Simulation summary

Within r2SCAN meta-GGA, orthorhombic Zr5Zn (Cmmm, No. 65) is found to have a real relative permittivity (n² − k²) at 633 nm of -6.9 and an ε″(633 nm) of 23.
orthorhombic Ba3Ge2Bi2 (Immm, No. 71) was studied in r²SCAN+rVV10, where its real relative permittivity (n² − k²) at 633 nm equals 4.7 and its ε″(633 nm) equals 8.0.
orthorhombic LaTh3As4 (Cmmm, No. 65) was studied in r²SCAN+rVV10, where its real relative permittivity (n² − k²) at 633 nm equals 6.2 and its ε″(633 nm) equals 3.9.
monoclinic Pt8InGa2 (C2/m, No. 12) was studied in r2SCAN meta-GGA, where its real relative permittivity (n² − k²) at 633 nm equals -6.7 and its ε″(633 nm) equals 21.
Within r2SCAN meta-GGA, orthorhombic La2IrPdSi4 (Amm2, No. 38) is found to have a real relative permittivity (n² − k²) at 633 nm of 1.1 and an ε″(633 nm) of 15.
orthorhombic Sr3Zn2Ge3 (Cmcm, No. 63) was studied in r2SCAN meta-GGA, where its real relative permittivity (n² − k²) at 633 nm equals 12 and its ε″(633 nm) equals 24.
SrAu2Zn4 (P42/mnm) was studied in r2SCAN meta-GGA, where its real relative permittivity (n² − k²) at 633 nm equals -11 and its ε″(633 nm) equals 21.
SrRhGe (P213) was studied in r2SCAN meta-GGA, where its real relative permittivity (n² − k²) at 633 nm equals -1.6 and its ε″(633 nm) equals 18.
Within r2SCAN meta-GGA, tetragonal CaNi2P4 (I4/mmm, No. 139) is found to have a real relative permittivity (n² − k²) at 633 nm of 6.8 and an ε″(633 nm) of 13.
cubic Zr4Rh7Ge6 (Im-3m, No. 229) was studied in r2SCAN meta-GGA, where its real relative permittivity (n² − k²) at 633 nm equals 9.7 and its ε″(633 nm) equals 22.
Within r2SCAN meta-GGA, rhombohedral Mg6Ga12Sn (R-3, No. 148) is found to have a real relative permittivity (n² − k²) at 633 nm of -30 and an ε″(633 nm) of 31.
tetragonal Na4Ag (I4_1/a, No. 88) was studied in r2SCAN meta-GGA, where its real relative permittivity (n² − k²) at 633 nm equals -9.8 and its ε″(633 nm) equals 2.3.
Within r2SCAN meta-GGA, hexagonal FrHg3F9 (P6/mmm, No. 191) is found to have a real relative permittivity (n² − k²) at 633 nm of 0.20 and an ε″(633 nm) of 0.19.
Within r2SCAN meta-GGA, rhombohedral SrCa2Pd8Pt (R-3m, No. 166) is found to have a real relative permittivity (n² − k²) at 633 nm of -7.7 and an ε″(633 nm) of 21.
Ag3Zn (I4/mmm) was studied in r2SCAN meta-GGA, where its real relative permittivity (n² − k²) at 633 nm equals -18 and its ε″(633 nm) equals 2.0.
monoclinic Y6SeS5 (C2/m, No. 12) was studied in r2SCAN meta-GGA, where its real relative permittivity (n² − k²) at 633 nm equals -7.9 and its ε″(633 nm) equals 3.1.